Simulation summary

* Er3CuAl3Si2 (P-62m), (20-21) surface: r²SCAN E_vac − EF 3.89 eV
* Nb5Cu (P4/mmm), (110) surface: GGA-PBEsol E_vac − EF 4.56 eV
* hexagonal Cu3Si (P6_3/mmc, no. 194), (0001) facet: r²SCAN E_vac − EF 4.90 eV
* tetragonal Ta5Ga3 (I4/mcm, no. 140), (111) facet: r²SCAN E_vac − EF 4.41 eV